Computed values

monoclinic Pt₄TeSSe₆ (Pm, No. 6)
functional: DFT (LDA)
density of states within about 0.4 eV of the Fermi level: 0.279 states/eV per atom
energy of mixing from Pt2SSe3 and Pt2TeSe3 in the P2/m structure: 5.452 meV/atom

BaIrAgIn2 (I4mm)
functional: DFT-PBEsol
density of states within about 0.4 eV of the Fermi level: 0.606 states/eV per atom